formula; symmetry; functional; volume [Å³/atom]
GaB2As2Sb; P3m1, no. 156; r²SCAN+rVV10; 18.0